At the HSE06 on r²SCAN geometries level, a Ga atom (bonded to 4 O; 3.89 Å from the defect) at interstitial H (charge -1; as H on metal; nearest metals Ga at 1.5 Å, Zn at 2.1 Å, Ga at 2.5 Å, Ga at 2.8 Å and Ga at 2.9 Å) in amorphous gallium zinc oxide with an atomic Ga:Zn ratio of 5:1 (remark: such values missed their lab check; a learned potential made the glass; usually not the lowest form at this charge; the sign means little, as η is near 1) shows a ⁷¹Ga C_Q of 21.5 MHz.
According to LAK on r²SCAN geometries, a Ga atom (bonded to 4 O; 3.50 Å from the defect) at interstitial H (charge -1; as H on metal; nearest metals Ga at 1.6 Å, Zn at 1.8 Å, Zn at 3.0 Å, Ga at 3.4 Å and Ga at 3.4 Å) in amorphous Ga-Zn oxide (Ga:Zn = 2:1) (remark: such values missed their lab check; a learned potential made the glass; usually not the lowest form at this charge) has a ⁷¹Ga C_Q of 18.2 MHz.